PBEsol+D3(BJ) predicts that a (010)-oriented surface of CdGePAs in Cc, #9 (12.4 Å film) (remark: doubtful: it includes the strain energy of another functional's geometry) has a surface energy σ of 0.93 J/m^2.
SCAN predicts that strontium thiogallate in I422, #97 has an average volume per atom of 23.7 Å^3/atom.
HSE12s gives the (110) surface of LaScZn2 in P4/mmm (9.7 Å film) (remark: doubtful: it includes the strain energy of another functional's geometry) a surface energy σ of 1.01 J/m^2.
MACE-MPA-0 (machine-learned potential) predicts that CuHg2BSe4 in C2 has an average volume per atom of 23.4 Å^3/atom.